Calculated properties

PET-OMat-S (machine-learned potential) run on Ni5Al3 (Cmmm), -1% biaxial strain in the (100) plane finished: lowest optical phonon at the zone centre (negative if imaginary) = 123.8 cm⁻¹
AM05 run on Sb3 Se1 Te2 Y6 (C2/m) finished: density of states within about 0.4 eV of the Fermi level = 0.403 states/eV per atom